| Formula | Symmetry | Theory | Result | measured |
|---|---|---|---|---|
| InTiTaO6 | Pna21 | r²SCAN | ρ_calc 7.06 g cm⁻³; energy above the lowest-energy combination of other phases 10 meV per atom; energy of cohesion 6.42 eV atom⁻¹ | - |
| Mg5Sb2Te2 | P-3m1 | rev-vdW-DF2 | ρ_calc 4.33 g cm⁻³ | - |
| Rb4Cd5O7 | C2/c | r²SCAN | ρ_calc 5.55 g cm⁻³; energy above the lowest-energy combination of other phases 7 meV per atom; energy of cohesion 3.01 eV atom⁻¹ | - |
| scandium fluoride | P-3c1 | r²SCAN | ρ_calc 4.34 g cm⁻³; energy above the lowest-energy combination of other phases 168 meV per atom; energy of cohesion 5.75 eV atom⁻¹ | ScF3 (Pm-3m): cohesive energy = 5.86 eV per atom (heats of formation); ScF3 (rhombohedral): density = 2.5 g/cm³ |
| W2Se3S | P-6m2 | r2SCAN+D4 | ρ_calc 8.38 g cm⁻³; energy above the lowest-energy combination of other phases 20 meV per atom | - |
| Li2BaZnAs2 | P21/c | r2SCAN+rVV10 | ρ_calc 4.84 g cm⁻³; energy above the lowest-energy combination of other phases -26 meV per atom; energy of cohesion 3.17 eV atom⁻¹ | - |
| TiMo | Pm-3m | r²SCAN | ρ_calc 7.62 g cm⁻³; energy above the lowest-energy combination of other phases 115 meV per atom; energy of cohesion 5.16 eV atom⁻¹; Fermi-level density of states 1.81 per eV per atom | - |
| rammelsbergite (nickel diarsenide) | Pnnm | r2SCAN+rVV10 | ρ_calc 7.17 g cm⁻³; energy above the lowest-energy combination of other phases -60 meV per atom; energy of cohesion 3.98 eV atom⁻¹; Fermi-level density of states 0.38 per eV per atom | density = 7.1 g/cm³ (rammelsbergite, specific gravity of natural mineral, ±0.1) |
| Cs2BiReO6 | R3 | r²SCAN | ρ_calc 6.09 g cm⁻³; energy above the lowest-energy combination of other phases 114 meV per atom; energy of cohesion 4.54 eV atom⁻¹ | - |
| Na4PdF2 | I4/mmm | r²SCAN | ρ_calc 3.44 g cm⁻³; energy above the lowest-energy combination of other phases 91 meV per atom; energy of cohesion 3.09 eV atom⁻¹; Fermi-level density of states 0.13 per eV per atom | - |
| Li3Sr2I7 | C2/m | r2SCAN+rVV10 | ρ_calc 4.58 g cm⁻³; energy above the lowest-energy combination of other phases -3 meV per atom; energy of cohesion 3.24 eV atom⁻¹ | - |
| BaTh2Se6 | Immm | r2SCAN+rVV10 | ρ_calc 6.95 g cm⁻³; energy above the lowest-energy combination of other phases 68 meV per atom; energy of cohesion 5.35 eV atom⁻¹; Fermi-level density of states 0.14 per eV per atom | - |
| Nb2Se | C2/m | r²SCAN | ρ_calc 7.81 g cm⁻³; energy above the lowest-energy combination of other phases -21 meV per atom; energy of cohesion 5.75 eV atom⁻¹; Fermi-level density of states 0.53 per eV per atom | - |
| CsNaHg4 | P6/mmm | r²SCAN | ρ_calc 8.10 g cm⁻³; energy above the lowest-energy combination of other phases -17 meV per atom; energy of cohesion 0.90 eV atom⁻¹; Fermi-level density of states 0.41 per eV per atom | - |
| zirconium trichloride | P63/mcm | r2SCAN+rVV10 | ρ_calc 3.13 g cm⁻³; energy above the lowest-energy combination of other phases 9 meV per atom; energy of cohesion 4.59 eV atom⁻¹ | ZrCl3 (phase not stated): density = 3 g/cm³ (291 K) |
| KReP2 | P63/mmc | r2SCAN+rVV10 | ρ_calc 6.32 g cm⁻³; energy above the lowest-energy combination of other phases 68 meV per atom; energy of cohesion 4.42 eV atom⁻¹ | - |
| TlCoS2 | R-3m | r²SCAN | ρ_calc 7.27 g cm⁻³; energy above the lowest-energy combination of other phases 82 meV per atom; energy of cohesion 3.58 eV atom⁻¹; Fermi-level density of states 0.41 per eV per atom | - |
| yttrium sesquibromide | C2/m | rev-vdW-DF2 | ρ_calc 4.73 g cm⁻³; energy above the lowest-energy combination of other phases -26 meV per atom | - |
| Nb7Se2 | I4/mmm | r2SCAN+D4 | ρ_calc 7.93 g cm⁻³; energy above the lowest-energy combination of other phases 4 meV per atom; Fermi-level density of states 0.72 per eV per atom | - |
| NaHg2 | P6/mmm | r²SCAN | ρ_calc 9.67 g cm⁻³; energy above the lowest-energy combination of other phases -19 meV per atom; energy of cohesion 0.94 eV atom⁻¹; Fermi-level density of states 0.32 per eV per atom | density = 9.96 g/cm³ (modified AlB2 type, X-ray density from lattice parameters) |
| BaSnP2S6 | Pc | r2SCAN+rVV10 | ρ_calc 3.43 g cm⁻³; energy of cohesion 4.03 eV atom⁻¹ | - |
| KAg2PS4 | I-42m | r²SCAN | ρ_calc 3.79 g cm⁻³; energy above the lowest-energy combination of other phases -19 meV per atom; energy of cohesion 3.32 eV atom⁻¹ | - |
| CaNiGeN | P4/nmm | r²SCAN | ρ_calc 5.23 g cm⁻³; energy above the lowest-energy combination of other phases -34 meV per atom; energy of cohesion 4.59 eV atom⁻¹; Fermi-level density of states 0.26 per eV per atom | - |
| indium monotelluride | C2/m | r²SCAN | ρ_calc 5.17 g cm⁻³; energy above the lowest-energy combination of other phases 50 meV per atom; energy of cohesion 2.76 eV atom⁻¹ | InTe (I4/mcm): density = 6.29 g/cm³ (298 K) |
| U3Fe3Sb4 | I-43d | GGA-PBEsol | ρ_calc 11.88 g cm⁻³; Fermi-level density of states 0.42 per eV per atom | - |
| Cs3Sn2Br7 | I4/mmm | r2SCAN+rVV10 | ρ_calc 4.09 g cm⁻³; energy above the lowest-energy combination of other phases 9 meV per atom; energy of cohesion 3.10 eV atom⁻¹ | - |
| lithium superoxide | C2/m | r2SCAN+rVV10 | ρ_calc 2.00 g cm⁻³; energy above the lowest-energy combination of other phases 208 meV per atom; energy of cohesion 3.28 eV atom⁻¹ | - |
| KCuP2Se5 | P21/c | r2SCAN+rVV10 | ρ_calc 4.06 g cm⁻³; energy above the lowest-energy combination of other phases -21 meV per atom; energy of cohesion 3.29 eV atom⁻¹ | - |
| Zr5MoSb2 | I4/mcm | GGA-PBEsol | ρ_calc 7.80 g cm⁻³; Fermi-level density of states 0.94 per eV per atom | - |
| BSeF | Amm2 | r2SCAN+rVV10 | ρ_calc 3.14 g cm⁻³; energy of cohesion 4.64 eV atom⁻¹ | - |
| Y2TcH6 | Fm-3m | r²SCAN | ρ_calc 5.19 g cm⁻³; energy above the lowest-energy combination of other phases 19 meV per atom; energy of cohesion 3.78 eV atom⁻¹; Fermi-level density of states 0.38 per eV per atom | - |
| greenockite (cadmium sulphide) | - | vdW-DF3-opt2 | ρ_calc 4.75 g cm⁻³; energy above the lowest-energy combination of other phases -339 meV per atom | density = 4.87 g/cm³ |